ordered Zr₀.₅Ti₀.₅Fe (space group P4/mmm), Vac_Zr⁰ center, 32-atom host supercell
functional: OFR2
remark: doubtful: the average over energy may be far from the value at the Fermi level itself, and can even change the other way
density of states within about 0.4 eV of the Fermi level: 0.613 states/eV per atom

La₂RuZn₃ (space group R-3m)
functional: r2SCAN-L
density of states within about 0.4 eV of the Fermi level: 0.780 states/eV per atom